CuBe2BS4 [Pmn2_1], temperature: 300 by Boltzmann equation in the hybrid HSE06 -> κ_l,avg (HSE06, T = 300 K) 17.4 W/(m·K), lattice thermal conductivity along the least conductive direction at 300 K (BTE, HSE06) 16.28 W/(m·K), ratio of maximum to minimum directional lattice thermal conductivity at 300 K from the Boltzmann transport equation with HSE06 1.19, HSE06-BTE average phonon linewidth normalized by frequency at 300 K 0.88 %, HSE06 BTE fraction of phonon thermal conductivity arising from intermode tunneling at 300 K 1.35 %
BaW6Br3Cl11 [R3], temperature: 300 by Boltzmann equation in the hybrid HSE06 (remark: relaxed again to a c axis 7% longer than its try's) -> κ_l,avg (HSE06, T = 300 K) 0.27 W/(m·K), lattice thermal conductivity along the least conductive direction at 300 K (BTE, HSE06) 0.27 W/(m·K), ratio of maximum to minimum directional lattice thermal conductivity at 300 K from the Boltzmann transport equation with HSE06 1.00, HSE06-BTE average phonon linewidth normalized by frequency at 300 K 3.28 %, HSE06 BTE fraction of phonon thermal conductivity arising from intermode tunneling at 300 K 38.58 %
CaSiTeO6 [P312], temperature: 300 by Boltzmann equation in the hybrid HSE06 -> κ_l,avg (HSE06, T = 300 K) 13.7 W/(m·K), lattice thermal conductivity along the least conductive direction at 300 K (BTE, HSE06) 5.85 W/(m·K), ratio of maximum to minimum directional lattice thermal conductivity at 300 K from the Boltzmann transport equation with HSE06 3.01, HSE06-BTE average phonon linewidth normalized by frequency at 300 K 0.85 %, HSE06 BTE fraction of phonon thermal conductivity arising from intermode tunneling at 300 K 1.12 %
spinel MnRh2O4, temperature: 300 by Boltzmann equation in the hybrid HSE06 (remark: without scattering by spins) -> κ_l,avg (HSE06, T = 300 K) 54.8 W/(m·K), lattice thermal conductivity along the least conductive direction at 300 K (BTE, HSE06) 54.76 W/(m·K), ratio of maximum to minimum directional lattice thermal conductivity at 300 K from the Boltzmann transport equation with HSE06 1.00